Q: What does PBEsol give for the (110) surface of RuPt5 (space group P4/mmm) (7.7 Å film)?
A: The density of electronic states g(E) within roughly 0.2 eV on either side of the Fermi level is 1.393 states/eV per atom.

Q: What does N12 give for the Ti2ZrScP2 (100) surface (space group I4mm, #107) (5.5 Å film)?
A: The density of electronic states g(E) within roughly 0.2 eV on either side of the Fermi level is 1.382 states/eV per atom.